Calculated properties

Task: estimate the r2SCAN+rVV10 result for AlGaTe₅ [I-4, No. 82].
Answer: magnetization M 0.00 Bohr magnetons per atom

Q: What does r2SCAN+rVV10 give for AsInNiO₆ [P-31c, No. 163]?
A: The magnetization M is 0.00 Bohr magnetons per atom.

Q: What does r2SCAN+rVV10 give for Cl₆HoLi₃ [P321, No. 150] (remark: 4f moments left out)?
A: The magnetization M is 0.00 Bohr magnetons per atom.

Task: estimate the r2SCAN+rVV10 result for Li₂PdSb [F-43m, No. 216].
Answer: magnetization M 0.00 Bohr magnetons per atom

Q: What does DFT-HSE06 give for ThO2 [Fm-3m]?
A: The magnetization M is 0.00 Bohr magnetons per atom.

Task: estimate the r2SCAN+rVV10 result for Ba₃Pt₂ [P-3m1, No. 164].
Answer: magnetization M 0.00 Bohr magnetons per atom

Q: What does DFT-r2SCAN give for IrReRh₂ [I4/mmm, No. 139]?
A: The magnetization M is 0.00 Bohr magnetons per atom.

Task: estimate the DFT-r2SCAN result for SrNiSi3 [I4mm].
Answer: magnetization M 0.00 Bohr magnetons per atom

Task: estimate the DFT-r2SCAN result for AcRh2Si2 [I4/mmm].
Answer: magnetization M 0.00 Bohr magnetons per atom

Q: What does DFT-r2SCAN give for Ir₂PtSn₃Y₃ [P-62m, No. 189]?
A: The magnetization M is 0.00 Bohr magnetons per atom.

Task: estimate the r2SCAN+rVV10 result for LaNiSbO6 [P312].
Answer: magnetization M 0.00 Bohr magnetons per atom

Q: What does r2SCAN+rVV10 give for AuGePb [P6₃mc, No. 186]?
A: The magnetization M is 0.00 Bohr magnetons per atom.

Q: What does DFT-r2SCAN give for Ni2RuZnGa2 [Pmma]?
A: The magnetization M is 0.00 Bohr magnetons per atom.

Q: What does r2SCAN+rVV10 give for 1T-CCl₂Gd₂ (remark: the magnetic order is undecided)?
A: The magnetization M is 0.00 Bohr magnetons per atom.

Q: What does DFT-PBEsol give for B₂Ir₃Y [P6/mmm, No. 191]?
A: The magnetization M is 0.00 Bohr magnetons per atom.

Task: estimate the DFT-r2SCAN result for Ti3Pt5 [Ibam].
Answer: magnetization M 0.00 Bohr magnetons per atom

Q: What does DFT-r2SCAN give for BBa₂H₄P [P6₃mc, No. 186]?
A: The magnetization M is 0.00 Bohr magnetons per atom.

Task: estimate the DFT-PBE result for YPb2 [Cmcm].
Answer: magnetization M 0.00 Bohr magnetons per atom

Q: What does HSE06+D3 give for GaN₂Sc [R3m, No. 160]?
A: The magnetization M is 0.00 Bohr magnetons per atom.

Q: What does DFT-r2SCAN give for ClINb [F-43m, No. 216]?
A: The magnetization M is 0.00 Bohr magnetons per atom.

Q: What does r2SCAN+rVV10 give for Ba2ZnBiN [P21/m]?
A: The magnetization M is 0.00 Bohr magnetons per atom.

Q: What does DFT-PBE give for L12 PbPd₃?
A: The magnetization M is 0.00 Bohr magnetons per atom.

Task: estimate the r2SCAN+rVV10 result for Cl₃CuHg [C222₁, No. 20].
Answer: magnetization M 0.00 Bohr magnetons per atom

Task: estimate the r2SCAN+rVV10 result for HIMgO [Pnma, No. 62].
Answer: magnetization M 0.00 Bohr magnetons per atom